Compound; System; Theory; Remark; Result
hydrogen-terminated 4H-SiC(0001̄) with one C-H bond per top-layer C atom; etch step (*Si)3CH + CF3(g) → (*Si)3C• + CHF3(g) (CF3• taking H), periodic slab with a lateral area of 0.98 nm²; r²SCAN+rVV10; on the hexagonally stacked one of this polytype's two terraces; "C-H distance at the transition state (a bond that the reaction forms) 1.49 Å; C-H distance at the transition state (a bond that the reaction breaks) 1.24 Å; lower bound on the transition state's imaginary frequency 831 cm-1"
otherwise hydrogen-terminated Si(001)-2×1 surface; reaction CH3* + H* → CH4(g) (recombinative desorption) at facing atoms of two dimer rows (Si-CH3 and Ge-H), periodic cell with a 2.36 nm² cross section; r²SCAN+rVV10; -; "C-H distance at the transition state (a bond that the reaction forms) 1.39 Å; Si-C distance at the transition state (a bond that the reaction breaks) 2.48 Å; Ge-H distance at the transition state (a bond that the reaction breaks) 1.84 Å; lower bound on the transition state's imaginary frequency 986 cm-1"
diamond(001)-2×1 with H on all other surface sites; reaction CH3* + H* → CH4(g) (recombinative desorption) at the two atoms of one dimer (C-CH3 and C-H), 1.01 nm² slab cell; r²SCAN+rVV10; the saddle covers only part of the step; "C-H distance at the transition state (a bond that the reaction forms) 1.51 Å; C-C distance at the transition state (a bond that the reaction breaks) 3.59 Å; C-H distance at the transition state (a bond that the reaction breaks) 1.25 Å; lower bound on the transition state's imaginary frequency 1230 cm-1"
H/InN(0001̄), with the reaction site excluded from the H coverage; reaction CH3* + H* → CH4(g) (recombinative desorption) at two neighbouring top atoms (N-CH3 and N-H), 0.75 ML H coverage, 1.30 nm² surface cell; r²SCAN+rVV10; "its electronic state is in doubt; the saddle covers only part of the step"; "C-H distance at the transition state (a bond that the reaction forms) 1.31 Å; N-C distance at the transition state (a bond that the reaction breaks) 4.43 Å; N-H distance at the transition state (a bond that the reaction breaks) 1.28 Å; lower bound on the transition state's imaginary frequency 1437 cm-1"
H/Ge(110) surface, H-covered everywhere but the reaction site; "reaction Ga(CH3)2* + H* → GaCH3* + CH4(g) (elimination from an adsorbed fragment; the group's CH3 leaves with the other site's H) at two bonded surface atoms (Ge-Ga(CH3)2 and Ge-H), 1.36 nm² slab cell"; r²SCAN+rVV10; -; "C-H distance at the transition state (a bond that the reaction forms) 1.45 Å; Ga-C distance at the transition state (a bond that the reaction breaks) 2.19 Å; Ge-H distance at the transition state (a bond that the reaction breaks) 1.85 Å; lower bound on the transition state's imaginary frequency 1163 cm-1"